Computed values

Formula  Space group  Method  ΔE$_{mix}$ vs. C2/m SnGeS$_{2}$Se$_{2}$ and C2/m SnSiS$_{2}$Se$_{2}$ [meV per atom]
triclinic Ge1 S4 Se4 Si1 Sn2  P$\bar{1}$  rev-vdW-DF2  -1.897